With PBEsol, we obtain for N at the Σ19 symmetric tilt GB with boundary plane (116) and tilt axis [1-10] in bcc W (number of solute atoms per unit GB area = 1.62 nm⁻²) (remark: the same calculation in r2SCAN missed its lab check) a min. E_seg, E(most stable segregation site) − E(most stable site in bulk W) of -2.69 eV.